formula  symmetry  case  theory  remark  result
cubic HfPbO3  Pm-3m, no. 221  -  PBEsol  doubtful  hole mass (harmonic mean over directions) 0.465 m_e
orthorhombic MoTa2O8  Cmm2, no. 35  +6.75% shear strain between [010] and [001]  r2SCAN  doubtful: the cells may differ in a second way, such as a distortion that only some of them made, so their differences needn't come from the stated change  hole mass (harmonic mean over directions) 2.333 m_e; energy relative to the unstrained cell 10.39 meV/atom
Al3N2As  R32  -  rVV10  -  hole mass (harmonic mean over directions) 1.057 m_e; shear modulus (Hill average) 15.36 GPa; Young's modulus (Hill average) 40.78 GPa; elastic constant C11 171.1 GPa; elastic constant C12 63.02 GPa
Sr2TaNO3  Immm  at 2 GPa  PBEsol  -  hole mass (harmonic mean over directions) 0.333 m_e
orthorhombic MgSn2O3  Pmn21, no. 31  +2% biaxial strain in the (001) plane, other dimensions held  BLYP  -  hole mass (harmonic mean over directions) 0.732 m_e
cubic CSe2  Pa-3, no. 205  at 6 GPa  LDA  -  hole mass (harmonic mean over directions) 0.637 m_e
shcherbinaite (V2O5)  -  -  rVV10  -  hole mass (harmonic mean over directions) 2.481 m_e
monoclinic Pt2SnTiS8  C2/m, no. 12  -0.8% uniaxial strain along [001]  GFN1-xTB (tight binding)  -  hole mass (harmonic mean over directions) 0.628 m_e; energy relative to the unstrained cell 0.188 meV/atom; uniaxial stress, positive in tension -0.372 GPa